{"compound": "otherwise unpassivated AlN(10-10) surface", "system": "reaction C2H5* + H* → C2H6(g) (recombinative desorption) at two bonded surface atoms (Al-C2H5 and N-H), lateral cell area of 1.23 nm²", "method": "ωB97M-V//r2SCAN+rVV10", "remark": "r2SCAN+rVV10 missed its lab check on barriers", "Ea [eV]": 2.07, "Eb,rev referenced to the adsorbed products [eV]": 0.93}
{"compound": "Si(111) with a full layer of H, one on each top Si atom", "system": "etch step (*Si)SiF3 + H(g) → *Si• + SiHF3(g) (H• breaking the last Si-Si back bond), A = 1.15 nm² per surface cell", "method": "HSE06-D3(BJ)//r2SCAN+rVV10", "remark": "not checked against measurements", "energy of the separated products relative to the separated reactants [eV]": -0.89, "energy of the adsorbed product state with respect to the separated reactants [eV]": -1.17, "desorption energy (E_des) of the gas-phase product [eV]": 0.28}
{"compound": "amorphous In-Zn mixed oxide with a molar In-to-Zn ratio of 1:2", "system": "Zn atom (neighbours O at 1.92, 1.93 and 1.98 Å; nearest metal Zn at 2.72 Å; 2.02 Å from the defect) at an O vacancy (charge +1; the missing O was bonded to 4 Zn; nearest metals Zn at 1.9 Å, Zn at 1.9 Å, Zn at 2.0 Å, Zn at 2.4 Å and Zn at 3.4 Å)", "method": "r²SCAN", "remark": "a learned potential made the glass; it may ionize in a larger cell; this form is never the stable one in HSE06", "s-orbital spin population in the atom's PAW sphere [electrons]": 0.027, "p-electron spin moment of the atom within its PAW sphere [electrons]": 0.031, "nd↑ − nd↓ in the atom's PAW sphere [electrons]": 0.008}
{"compound": "adsorbate-free α-Al2O3(0001)", "system": "ordered monolayer of the phosphonic acid C18H39O3P (R-PO(OH)2 → RPO3H* + H*, R = octadecyl, H* on a surface anion), 1-molecule cell, 2.56 molecules/nm²", "method": "rev-vdW-DF2", "remark": "this kind of calculation missed its lab check; protons moved, so the layer isn't quite the equation's product; includes a rearrangement of the surface", "height of the monolayer's topmost atom above that of the uncoated surface, excluding hydrogen atoms [Å]": 14.3}
{"compound": "AlMe2Cl adsorbed on Mo(110), with half a layer of O in threefold hollows (2×1)", "system": "coverage 0.89 per nm², intact", "method": "rev-vdW-DF2", "remark": "not checked against measurements; counts from the monomer, though the vapour can be largely dimers; at best metastable, as a reacted form is lower in r2SCAN+rVV10", "adsorption energy (negative if bound) [eV]": -1.86}
{"compound": "fluorine atom adsorbed on the Al/Sc termination of Al3Sc(111)", "system": "least strongly bound atom of the F adlayer (4.6 nm⁻², 4 per cell), lowest-energy site, other adatoms remaining on the surface", "method": "rev-vdW-DF2", "smallest of the three fluorine vibration frequencies in the rigid-lattice approximation [cm^-1]": 158, "second lowest of the three F normal-mode frequencies in a rigid host [cm^-1]": 275, "ν_max(F) (highest of 3 modes, fixed host) [cm^-1]": 390}
{"compound": "a-HfO2 surface after ligand exchange of 0.8 OH/nm² by Cl, starting from 6.7 OH/nm²", "system": "A = 1.20 nm² per surface cell", "method": "HSE06//r2SCAN+rVV10", "remark": "one patch of a glass that a learned potential made", "vacuum level shift relative to the unmodified surface, referenced to the electrostatic potential deep in the slab [eV]": 0.63}
{"compound": "amorphous InGaZnO4 (a-InGaZnO4)", "system": "Ga atom (bonded to 5 O; 3.85 Å from the defect) at an O vacancy holding one H (charge -1; as H on metal; the missing O was bonded to 3 In and 1 Zn; nearest metals Zn at 1.7 Å, In at 2.0 Å, In at 2.3 Å, In at 2.3 Å and Zn at 3.0 Å)", "method": "r²SCAN", "remark": "not checked against measurements; a learned potential made the glass; it may ionize in a larger cell; metals trap two of the electrons, and in HSE06 such forms are almost never as stable as charge +1; without the cell's charged background, about 0.2 eV higher per unit of positive charge; with the core hole its sign may differ", "initial-state Ga 1s core-level binding energy shift relative to the Ga average in the defect-free film [eV]": -0.02, "initial-state contribution to the Ga 1s binding energy shift, referenced to the same atom with no defect present [eV]": 0.08}
{"compound": "bare tungsten(110)", "system": "reaction SiMe3Cl → SiC3H9* + Cl* (SiMe3Cl = chlorotrimethylsilane), 1.13 nm² surface unit cell, gas-phase pressure of 10 Pa", "method": "transition-state theory on r2SCAN+rVV10", "remark": "this method missed its lab check on sticking probabilities; with estimated vibrations", "log10 of the pre-exponential factor for the reaction from the adsorbed state in s⁻¹ at 250 °C": 12.0, "log10 of the rate constant from the adsorbed state in s⁻¹ at 250 °C": 7.5}
{"compound": "transformation of H2O2 plus SiH(SiH3)3 into H2O plus Si(OH)(SiH3)3 under aqueous conditions", "system": "undissociated species, c = 1 mol/L, pure H2O as implicit solvent only", "method": "PBE0-D3(BJ)/SMD//B3LYP-D4", "remark": "checked against only a few measurements", "Gibbs free energy change for the reaction at 25 °C [kJ/mol]": -385.7}
{"compound": "gas-phase oxidative addition of Si2H6 to Pt(CH3)2(CO) to form Pt(SiH3)2(CH3)2(CO)", "method": "transition-state theory with Eckart tunneling on r2SCAN-D4//ωB97X-D3(BJ)", "remark": "the same calculation in ωB97M-V missed its lab check on rates; overstated, as the saddle lies below the reactants; may be far slower at low pressure", "base-10 logarithm of the limiting high-pressure rate constant k∞ in cm³ molecule⁻¹ s⁻¹ at 100 °C": -9.5, "base-10 logarithm of the limiting high-pressure rate constant k∞ in cm³ molecule⁻¹ s⁻¹ at 200 °C": -9.7, "base-10 logarithm of the limiting high-pressure rate constant k∞ in cm³ molecule⁻¹ s⁻¹ at 300 °C": -10.3, "base-10 logarithm of the limiting high-pressure rate constant k∞ in cm³ molecule⁻¹ s⁻¹ at 400 °C": -10.9}
{"compound": "α-AlF3(01-12) carrying one AlF3 adspecies", "system": "ligand transfer F* + SiBr4 → Br* + SiFBr3, which hands Br to the added Al atom (originally bonded to 5 F), A = 1.92 nm² per surface cell", "method": "transition-state theory on HSE06-D3(BJ)//r2SCAN+rVV10", "remark": "r2SCAN+rVV10 missed its lab check on barriers; a higher saddle may lie on the way; a lower path may exist; the barrier may be largely the molecule's release from another site", "log10 of the rate of passing over the activation barrier in s⁻¹ per available site, gas reactant at 1 Torr, 150 °C": -7.5, "log10 of the rate of passing over the activation barrier in s⁻¹ per available site, gas reactant at 1 Torr, 250 °C": -5.9, "log10 of the rate of passing over the activation barrier in s⁻¹ per available site, gas reactant at 1 Torr, 350 °C": -4.7, "log10 of the first-order rate constant in s⁻¹ for reaction of the adsorbed reactant at 150 °C": -3.9, "log10 of the first-order rate constant in s⁻¹ for reaction of the adsorbed reactant at 250 °C": -0.7, "log10 of the first-order rate constant in s⁻¹ for reaction of the adsorbed reactant at 350 °C": 1.5}